## the fifth intermediate in the aqueous cleavage of the Si-O bond of SiF3-OGe(OH)3 (a cluster model of SiGe's oxide) by water (helped by H3PO4), 3 further explicit waters, etchant at 1 mol/L, associative path; at this point: adduct
ωB97M-V/SMD//B3LYP-D4 results
Wiberg bond index of the Si–O bond to the leaving group: 0.45
IAO net charge q(Si) of the central atom: 2.04 e
partial charge on the leaving oxygen from intrinsic atomic orbital analysis: -0.82 e

## HfO₂ (hafnia), oxygen recoil atom, monoclinic baddeleyite, a < b < c, β = 99°, PKA coordinated by 4 Hf, 192-atom supercell at 0 K, recoil direction about 3° from [-100] and 43° from the direction to a bonded neighbor, impact parameter 1.2 Å to the O atom 2.2 Å ahead, single trajectory at a PKA energy of 20.6 eV
r2SCAN molecular dynamics results
remark: may be off, as a trajectory didn't conserve energy well
potential energy increase ΔU with respect to the ideal lattice after 27.9 fs: 11.53 eV
potential energy increase ΔU with respect to the ideal lattice after 43.04 fs: 13.75 eV
potential energy increase ΔU with respect to the ideal lattice after 62.96 fs: 14.48 eV
potential energy increase ΔU with respect to the ideal lattice after 92.31 fs: 12.37 eV
potential energy increase ΔU with respect to the ideal lattice after 140.56 fs: 13.31 eV
potential energy increase ΔU with respect to the ideal lattice after 208.06 fs: 12.01 eV

## H-doped (11-24)[1-100] symmetric tilt grain boundary in hcp Ru, 1.55 at/nm² of solute
r2SCAN results
remark: this method missed its lab check
segregation energy at the most favorable segregation site, referenced to the lowest-energy bulk Ru site (negative means segregation is favorable): -0.40 eV

## an isolated pair of neutral He and Re atoms, lowest electronic state found, head-on collision, by centre-of-mass energy
scalar-relativistic Hartree-Fock results
remark: not checked against measurements
internuclear separation at closest approach for E = 300 eV: 0.4749 Å
internuclear separation at closest approach for E = 1000 eV: 0.2991 Å
internuclear separation at closest approach for E = 3000 eV: 0.1836 Å

## SiO₂(101) surface (α-cristobalite) bearing 4.9 OH/nm² as single silanols, reaction O-Si(nPr)Cl2* + H2O → O-SiCl2(OH)* + C3H8 (co-reactant's ligand exchange; following O-H* + Si(nPr)Cl3 → O-Si(nPr)Cl2* + HCl; the grafted Si is bonded to one O of the surface), lateral cell area of 1.63 nm²
r2SCAN+rVV10 results
remark: not checked against measurements
pre-reaction adsorption energy, negative when bound: -0.74 eV
energy change on going from the separated reactants to the separated products: -0.98 eV
reaction energy at the most stable site found, from separated reactants to separated products: -1.19 eV
energy of reaction from isolated reactants to adsorbed products, before any product desorbs: -1.26 eV
energy of desorption of the gaseous product: 0.28 eV

## monoclinic gallium(III) oxide, F-for-O substitution next to a Ga vacancy defect, charge 0, spin 1, on the Ga site with 4 O at a mean 1.84 Å and the O site with 3 Ga at a mean 1.91 Å, about C1 symmetry, nucleus: Ga with 4 O at 1.83 to 1.87 Å, 3.53 Å from the atom with the most spin
HSE06 results
CQ(⁶⁹Ga): -22.0 MHz
asymmetry parameter η: 0.15
spin density integrated over the atom's Voronoi cell: -0.005 electrons
s contribution to the site's PAW-sphere spin magnetisation: -0.003 electrons
net p-electron spin within the atom's projector augmented-wave sphere: -0.006 electrons
Nd↑ − Nd↓ in the atom's PAW sphere: 0.003 electrons

## AlN (aluminum nitride), Zr-for-Al substitution next to an Al vacancy defect, minimum-energy configuration at every charge state
HSE06 results
remark: not checked against measurements
Ω_rel at q = 0: 10.3 Å3
rate of change of formation energy with (001) in-plane biaxial tensile strain at charge 0: -364 meV/%
dE_f/dε for uniaxial stress ∥ [100] (ε > 0 in tension, q = 0, min. over orientations): -133 meV/%
maximum ∂E_form/∂ε over orientations, uniaxial tension along [100] with lateral relaxation, charge state 0: -127 meV/%

## O-site Cl dopant in amorphous InGaZnO (In/Ga/Zn = 1/1/2), site average, EF at the conduction-band edge, referenced to ½Cl₂ and ½O₂
r2SCAN results
remark: a learned potential made the glass; not checked against measurements
E_f (q = +1): 1.32 eV

## CH2CN adsorbed on Ni/Si-terminated NiSi(111) precovered with 13.0 Si per nm², 1.16 nm² cell
rev-vdW-DF2 results
remark: this method missed its lab check on clean surfaces
ΔEf (vs. CH₄(g), NH₃(g), H₂(g)): 2.22 eV
ΔE_ads relative to the clean surface (positive = weaker adsorption): 0.22 eV

## Be-Sn co-doped wurtzite GaN with 25% Be and 25% Sn on the cation sites, cell and ions relaxed to zero stress, one Ga₂₄Be₁₂Sn₁₂N₄₈ SQS cell, single ferroelectric domain
r2SCAN results
remark: not checked against measurements
piezoelectric tensor element e33: 1.03 C/m2
piezoelectric tensor element e31: -0.41 C/m2
piezoelectric tensor element e15: -0.20 C/m2
e31,f: -0.71 C/m2

## gaseous YCl2(SMe2), name: dichloro(dimethyl sulfide)yttrium
ωB97M-V//ωB97X-D3(BJ) results
remark: not checked against measurements
AIE: 5.37 eV

## gas-phase dissociative ionization e⁻ + SiMeBr2 → SiBr2 + CH3⁺ + 2 e⁻
CCSD(T)//ωB97X-D3(BJ) results
remark: not checked against measurements
0 K thermochemical threshold energy: 11.83 eV

## a-HfO₂/a-SiO₂ MIM structure (TiN(001) electrodes, added O dose of 1.7 × 10¹⁴ atoms/cm²), Ti on Hf's site (2.1 Å into the amorphous HfO2 from the electrode's outer plane; nearest its centre are Ti at 0.0 Å, O at 1.9 Å and O at 2.0 Å) in a stack
PBEsol on r2SCAN geometries results
remark: atoms' shifts narrowly missed their lab check; one small model of the interface; includes a wider rearrangement of the stack
defect-induced initial-state Ti 2p CLS of a single atom at 2.9 Å from the centre of the defect: -0.04 eV
defect-induced ΔEB(Ti 2p) (initial state, averaged over 2 atoms 3.0 Å from the defect center): -0.05 eV
defect-induced initial-state Ti 2p CLS of a single atom at 3.1 Å from the centre of the defect: -0.09 eV
defect-induced Hf 4f core-level binding energy shift (initial-state approximation, single atom at 3.2 Å from the defect centre, lower-valued of 2 groups there): -0.28 eV
defect-induced initial-state Hf 4f binding-energy shift for one atom 3.2 Å from the defect center (higher-valued of 2 site types at that distance): 0.06 eV
defect-induced initial-state Hf 4f CLS of a single atom at 3.3 Å from the centre of the defect: -0.07 eV

## In3AlAs4 in P-43m, Si on Al's site, an ordered alloy, with the pure elements as reservoirs
rev-vdW-DF2 with HSE06 band edges results
remark: not checked against measurements
formation energy ΔEf with the Fermi level at the center of the bandgap: 0.98 eV
lowest-formation-energy charge state at midgap: 1 e

## the intermediate in the aqueous cleavage of the Ga-As bond of Ga(OH)2(H2O)-AsH2 (a cluster model of GaAs) by acid hydrolysis with H3O⁺, no further explicit waters, etchant at 1 mol/L, hydrolysis; at this point: with the bond whole and no new group other than water on the metal
ωB97M-V/SMD//B3LYP-D4 results
Wiberg bond index of the Ga–As bond to the leaving group: 0.73
IAO net charge q(Ga) of the central atom: 1.24 e
partial charge on the leaving arsenic from intrinsic atomic orbital analysis: 0.42 e

## hydrolytic cleavage of the silicon–nitrogen bond of the SiBN model compound Si(NH₂)₃-NHBH₂ by H₃O⁺ in aqueous acid, 3 additional explicit H₂O, etchant at 1 mol L⁻¹, associative reaction path
PBE0-D3(BJ)/SMD//B3LYP-D4 results
remark: this method missed its lab check
Int3 adduct free energy vs. free reactants (25 °C): -102.5 kJ mol⁻¹
Gibbs energy of the fourth transition state relative to the separated reactants (Si-N breaks and 3 H transfers, 25 °C): 11.3 kJ/mol
ΔGPC relative to isolated reactants (T = 25 °C): -122.8 kJ mol⁻¹